First-principles data

DFT (r2SCAN) gives NaLi<sub>2</sub>BO<sub>3</sub> in Pmmn (element: Li) a partial atomic volume of the most easily extracted lithium atom of 35.8 Å³ and a ΔM<sub>tot</sub> of the cell on removal of one Li atom of 0.99 Bohr magnetons.

DFT (r2SCAN) gives LiGeBO4 in I-4 a partial atomic volume of the most easily extracted lithium atom of -2.1 Å³ and a ΔM<sub>tot</sub> of the cell on removal of one Li atom of 1 Bohr magnetons.